Rb$_{2}$Ag$_{2}$PuS$_{4}$ (C2/m) by r2SCAN+rVV10 → largest spin moment within a sphere 4.15 μB
NdPtGa (Pnma) by r²SCAN → width of hyperbolic range 0.00 eV, mean interband ε2 from 800 to 2500 nm 47
Sr$_{4}$IrSn (C2/c) by r²SCAN → electrons per atom (filled shells, Ir 5d) 8.8, band centre from the Fermi level (filled shells, Ir 5d) -1.87 eV, electrons per atom (filled shells, Sn 5s) 1.7, band centre from the Fermi level (filled shells, Sn 5s) -6.88 eV, electrons per atom (filled shells, Sn 5p) 4.2, band centre from the Fermi level (filled shells, Sn 5p) -1.37 eV
TiCoPdZn (P4mm) by r²SCAN → colour CIELAB (L*) 77, colour CIELAB (a*) 4, colour CIELAB (b*) 2, colour CIELAB (C*) 4